r2SCAN+rVV10 predicts that CuBiCsCl5 in C2/c, no. 15 has a centroid of the occupied Cu 3d PDOS (E_VBM = 0) of -0.53 eV, a Cl 3p orbital occupancy per atom of 5.5 and a centroid of the occupied Cl 3p PDOS (E_VBM = 0) of -3.64 eV. r2SCAN+rVV10 predicts that C17H13BrN4O2 in P-1 has a C 2p orbital occupancy per atom of 2.7, a centroid of the occupied C 2p PDOS (E_VBM = 0) of -5.16 eV, a H 1s orbital occupancy per atom of 0.7, a centroid of the occupied H 1s PDOS (E_VBM = 0) of -5.46 eV, an O 2p orbital occupancy per atom of 4.6 and a centroid of the occupied O 2p PDOS (E_VBM = 0) of -3.14 eV. r2SCAN meta-GGA gives V2RhSe4 in C2/m, no. 12 a zz component of the Rh electric-field-gradient tensor in its principal axis system of 3.89 ×10²¹ V/m², an EFG asymmetry (Rh) of 0.79, a zz component of the V electric-field-gradient tensor in its principal axis system of 1.75 ×10²¹ V/m², an EFG asymmetry (V) of 0.93, an absolute value of eQV_zz/h at the vanadium nucleus of 2.21 MHz and a highest nuclear quadrupole resonance frequency of vanadium of 0.429 MHz. r2SCAN+rVV10 gives K2MnGeSe4 in I-42m a mean atoms-in-molecules (AIM) basin volume for K of 19.8 Å3, a mean atoms-in-molecules (AIM) basin volume for Mn of 15.3 Å3, a mean atoms-in-molecules (AIM) basin volume for Ge of 15.3 Å3 and a mean atoms-in-molecules (AIM) basin volume for Se of 34.7 Å3.